DFT results

- an extra F atom in amorphous Ta2N, in one cell, at the highest saddle of the easiest endless path, with nearby atoms Ta 2.00, Ta 2.18, N 2.23, Ta 2.39, Ta 2.43 Å away, without zero-point energy: RPBE on rescaled r²SCAN geometries (remark: not checked against measurements; for H in metallic glasses such barriers are mostly above the measured ones; a learned potential made the glass) permeability activation energy E$_Φ$ per atom referenced to F$_2$(g) -0.53 eV, diffusion energy barrier 2.25 eV